First-principles data

## W3Ge2Si4 (Fmm2), neutral W vacancy (next to 2 Ge and 8 Si), 27-atom cell, from the pure elements
DFT-r2SCAN results
remark: doubtful: it includes the strain energy of another functional's geometry
formation energy: 3.08 eV

## In2Ga3Sb5 (P1), neutral V_Sb (site 2 of 5), vs. pure elements, 30 atoms/cell
DFT-PBEsol results
remark: doubtful: it includes the strain energy of another functional's geometry
formation energy: 1.87 eV

## Pt (R-3m), neutral C_i, +2.4% biaxial (111) strain, 27-atom supercell, elemental reference states
PET-OMat-S (machine-learned potential) results
formation energy: 1.44 eV

## Nb3AlC2 (P63/mmc), neutral V_Al, vs. pure elements, 48 atoms/cell
optB88-vdW results
remark: doubtful: it includes the strain energy of another functional's geometry
formation energy: 3.02 eV

## Ti4C3 (C2/m), neutral C interstitial, under +3% of biaxial strain in the (10-10) plane, 28-atom cell, Ti-rich
DFT (LDA) results
remark: doubtful: it includes the strain energy of another functional's geometry
formation energy: 0.22 eV

## cubic ScN, neutral V_Sc, 32-atom supercell, Sc-rich conditions
DFT (LDA) results
remark: doubtful: it includes the strain energy of another functional's geometry
formation energy: 10.07 eV

## Mo (Im-3m), neutral V_Mo, vs. pure elements, 32 atoms/cell
DFT-PBEsol results
remark: doubtful
formation energy: 3.00 eV
expt.: Mo (bcc, Im-3m): vacancy formation energy = 3.2 eV (monovacancy, quenching)

## WTaS4 (P-6m2), neutral V_W, vs. pure elements, 24 atoms/cell
DFT (LDA) results
remark: doubtful: it includes the strain energy of another functional's geometry
formation energy: 6.43 eV

## TaWSi4 (Cmmm), neutral V_Ta, vs. pure elements, 36 atoms/cell
DFT-r2SCAN results
formation energy: 4.07 eV

## B3 ZnO, neutral H_i, 32-atom supercell, O-rich conditions
DFT-r2SCAN results
remark: doubtful
formation energy: 1.41 eV

## La3YO6 (P3m1), neutral V_O (site 4 of 6), vs. pure elements, 30 atoms/cell
MACE-MPA-0 (machine-learned potential) results
formation energy: 5.85 eV

## Si3Ge5 (P-43m), neutral Si_Ge (next to 4 Ge), 32-atom supercell, Ge-rich conditions
DFT-PBEsol results
remark: doubtful: it includes the strain energy of another functional's geometry
formation energy: 0.02 eV

## TiVC2 (P4/mmm), neutral v_C (next to 4 Ti and 2 V), vs. pure elements, 32 atoms/cell
DFT-r2SCAN results
formation energy: 0.59 eV

## GeSi3O8 (C2/m), neutral V_Si (site 1 of 2), vs. pure elements, 36 atoms/cell
DFT-PBE results
formation energy: 13.66 eV

## Rh6PbGe (P-6m2), neutral Rh vacancy (site 1 of 2), 24-atom cell, from the pure elements
PET-OMat-S (machine-learned potential) results
formation energy: 0.83 eV

## Ga2AlAs3 (P3m1), neutral As_i, vs. pure elements, 24 atoms/cell
MACE-MPA-0 (machine-learned potential) results
formation energy: 2.84 eV